rhombohedral CdZn4S5 in R3m, #160 by DFT (r2SCAN) → V/N 21 Å³ per atom
Ni2ScGe2 in I4/mmm by HSE12s+SOC → V/N 15 Å³ per atom
monoclinic Pb4SSeTe2 in Pm, #6 by r2SCAN+rVV10 → V/N 32 Å³ per atom
triclinic MgCdGe2P3As in P1, #1, +4.5% uniaxial strain parallel to [010] by PET-OMAD-S (machine-learned potential) → V/N 23 Å³ per atom
tetragonal InAl4Sb5 in I-4, #82 by HISS+SOC → V/N 30 Å³ per atom
tetragonal In2AsP in P4/mmm, #123 by GFN1-xTB (tight binding) → V/N 20 Å³ per atom
ZnBeSe2 in I-42d by DFT (r2SCAN) → V/N 20 Å³ per atom
BaAu3Ga in I4mm by SevenNet-l3i5 (machine-learned potential) → V/N 24 Å³ per atom
monoclinic MnGe2I6 in C2/m, #12 by r2SCAN+rVV10 → V/N 35 Å³ per atom
CrHfAs2 in P-3m1, +2% biaxial strain in the (0001) plane by N12 → V/N 17 Å³ per atom
orthorhombic VMo in Cmmm, #65 by DFT (PBEsol) → V/N 14 Å³ per atom
rhombohedral zirconium ditelluride in R-3m, #166, biaxially strained by +1% in the (0001) plane by rVV10 → V/N 33 Å³ per atom
trigonal Cd4Zn2Se5Te in P3m1, #156 by Stillinger-Weber (force field) → V/N 27 Å³ per atom
orthorhombic Cd4HgS4Te in Imm2, #44 by DFT-LDA → V/N 26 Å³ per atom
monoclinic Ge4S7O in Cm, #8 by BEEF-vdW → V/N 21 Å³ per atom
monoclinic WNb in P2_1/m, #11 by PET-OMat-S (machine-learned potential) → V/N 17 Å³ per atom